Simulation summary

Heusler Pd₂TiSn (space group Fm-3m, #225), neutral point defect v_{Ti}, at the Ti-rich extreme by r²SCAN (remark: Another defect let the crystal relax to a form that is 5 meV per atom lower, so the crystal may be unstable, though in a metal so small a gain may come from the sampling of k-points) -> formation energy 1.05 eV
ZrCuSiAs-type LaZnAsO (space group P4/nmm, #129), point defect v_{As}, in the growth limit that most favours this defect by r²SCAN with HSE06 band edges -> formation energy with Fermi level at valence band top (charge +1) 0.16 eV, formation energy with Fermi level at valence band top (charge 0) 1.46 eV
ZnGa2S4 (space group P-42m), Al on Zn's site by r²SCAN with HSE06 band edges -> transition level above valence band (+1/0) 3.13 eV, transition level below conduction band (+1/0) 0.04 eV
AgGaTeS (space group I-42d), random alloy by HSE -> computed band gap 1.45 eV
barium pyrovanadate (Ba₂V₂O₇) (space group P-1, #2), (010) facet, top layer O, then VO, from the bulk band edges by r²SCAN -> electron affinity 3.23 eV
AgCuPO₄(010) (space group Pbca, #61), top layer AgCuO₂, then O, from the bulk band edges by r²SCAN -> electron affinity 5.77 eV
Bi2CuSbO6 (space group P21/c), Cu on Bi's site by r²SCAN with HSE06 band edges (remark: further charges may be stable) -> transition level above valence band (0/-1) 0.65 eV, transition level below conduction band (0/-1) 2.23 eV, transition level above valence band (-1/-2) 1.49 eV, transition level below conduction band (-1/-2) 1.39 eV, transition level above valence band (-2/-4) 2.11 eV, transition level below conduction band (-2/-4) 0.77 eV
RhSbO₄(101) (space group I4₁md, #109), top layer O, then RhO₂, from the bulk band edges by HSE -> electron affinity 5.65 eV
kagome Fe3Sn2 (space group R-3m), dilute Si solute by r²SCAN (remark: it replaces Sn; with a chemical potential of 0.0 eV for the replaced atom) -> heat of solution from its element -0.40 eV
Ca₂Al₂Hf₂O₉ (space group Pbcn, #60), point defect Hᵢ by HSE (remark: further charges may be stable) -> transition level above valence band (+1/-1) 4.47 eV, transition level below conduction band (+1/-1) 2.37 eV
CaPdTeO₆(10-10) (space group P-31c, #163), top layer Pd (out of PdTe), then a half layer of O, a half layer of O, Te (out of PdTe) and Ca₂O₄ by r²SCAN -> surface energy 1.52 J/m²
Gd2S3-type yttrium oxide, point defect Zr_{Y}, direct coordinates 0.26 0.25 0.95, Wyckoff symbol 4c by r²SCAN with HSE06 band edges (remark: further charges may be stable) -> unpaired electrons (charge +1) 0.00, unpaired electrons (charge 0) 1
h-boron nitride (space group P6₃/mmc, #194), Al_{B}-N_{B} pair by HSE (remark: some electrons of Al_B–N_B(-2) may be the host's own; the host may rearrange around Al_B–N_B(-2)) -> net spin moment (charge -2) 0 μB
orthorhombic zirconium tungsten phosphate, point defect W_{Zr} by HSE -> transition level above valence band (-1/-2) 5.07 eV, transition level below conduction band (-1/-2) 0.21 eV
Cu₂Zn₀.₇₅Mg₀.₂₅SiS₄ (space group Pmn2₁, #31), random-alloy phase by HSE -> computed band gap with spin-orbit coupling 2.72 eV, computed gap bowing 0.27 eV
Ca₀.₆₂₅Sr₀.₃₇₅SiO₃ (space group P-1, #2), random-alloy phase by HSE -> computed band gap 6.38 eV